| formula | space group | system | functional | remark | result |
|---|---|---|---|---|---|
| Sc₆In₂N | Fm3̄m, cubic | (100)-oriented surface | r²SCAN | - | surface formation energy 1.30 J/m2 |
| ordered Mg₀.₂₅Cd₀.₇₅Se | P4̄3m, cubic | - | G0W0 with spin-orbit coupling | - | calculated band-gap energy 2.26 eV |
| ZnSc₄N₃ | P6₃/mmc, hexagonal | - | r²SCAN | - | volume per atom 13.6 Å³/atom |
| Fe3RhAs8 | P2/m | - | r²SCAN+DMFT at 600 K with no U on the anions and a fixed double counting | - | DMFT-calculated visible light transmission (VLT) through a 10 nm metal layer 16 %; calculated paramagnetic-state gap in the dynamical mean-field theory calculation of optical properties 0.0 eV; DMFT optical spectral weight below 0.5 eV relative to band theory 87 %; DMFT absorption coefficient at 5000 nm 10.3 per μm; reflectance at a wavelength of 5000 nm from dynamical mean-field theory 61 %; DMFT solar absorptance of a flat surface 50.6 % |
| AgAsO₃ | R3̄, rhombohedral | - | HSE06 with spin-orbit coupling where it matters, at 300 K | - | density of states effective mass of holes calculated with the HSE06 hybrid functional 7.66 m₀ |
| K2Ga(CO3)(PO4) | P21/m | - | r²SCAN | - | calculated band-gap energy 4.77 eV |
| Nd₂Ru₃IrB₄ | P4̄m2, tetragonal | - | r²SCAN | 4f moments left out | net spin moment 0.00 μ_B/atom |
| MgP4 | P21/c | gap: HSE06, wavelength: 589, thickness: 500 | r²SCAN | - | calculated Kane energy EP of the lowest direct interband transition 0.00 eV |
| CuIn₄AlSe₈ | P4̄2m, tetragonal | - | r²SCAN+rVV10 | - | net spin moment 0.00 μ_B/atom |
| La2OSeF2 | R-3m | - | G0W0 with spin-orbit coupling | - | calculated band-gap energy 4.38 eV |
| TaMo | Cmmm, orthorhombic | - | r²SCAN | - | bulk elastic modulus 235 GPa |
| tetragonal pentavanadium trisilicide | - | (100)-oriented surface | r²SCAN | - | work function Φ 3.56 eV |